Crystal, System, Method, Unit-cell edge length a [Å], Unit-cell edge length c [Å], avg. dopant–NN distance (4 neighbors) [Å], Lattice volume change on a per-atom basis [%]
6H-ZnS, "substitutional mercury impurity at the zinc site (site 1 of 3), 4.17% Hg-doped", HSE06, 3.850, 18.88, 2.509, 1.126